Co (Fm-3m) (in tension along [110], other stresses relaxed) was studied in PBEsol (remark: past the first instability in PBEsol), where its magnetic moment (per 1-atom cell, at 6.2% tensile strain) equals 1.63 μB, its magnetic moment (per 1-atom cell, at 7.5% tensile strain) equals 1.64 μB, its magnetic moment (per 1-atom cell, at 8.6% tensile strain) equals 1.64 μB, its magnetic moment (per 1-atom cell, at 10% tensile strain) equals 1.65 μB and its magnetic moment (per 1-atom cell, at 12.5% tensile strain) equals 1.67 μB.
An ordered substitutional alloy with Mn occupying 1/8 of the Ga sites in GaAs (F$\bar{4}$3m) (neutral Ga7MnAs8 cell of symmetry F-43m, in shear on (111) along [11-2], other stresses relaxed) was studied in r²SCAN, where its magnetic moment (per 16-atom cell, at 0% shear strain) equals 4 μB, its magnetic moment (per 16-atom cell, at 1.4% shear strain) equals 4 μB, its magnetic moment (per 16-atom cell, at 3.5% shear strain) equals 4 μB, its magnetic moment (per 16-atom cell, at 7% shear strain) equals 4 μB, its magnetic moment (per 16-atom cell, at 10.5% shear strain) equals 4.01 μB and its magnetic moment (per 16-atom cell, at 14% shear strain) equals 4.01 μB.